Calculated properties

| Crystal | Space group | Case | Method | DOS near E$_F$ (about ±0.2 eV) [states/eV per atom] | Mean Fermi speed [10⁵ m/s] | Strain energy E$_s$ [meV atom⁻¹] | τ [GPa] |
|---|---|---|---|---|---|---|---|
| hcp Ag | P6$_3$/mmc | +6.75% shear strain between [0001] and [11-20] | SCC-DFTB (tight binding) | 0.346 | 11.23 | 3.196 | 0.789 |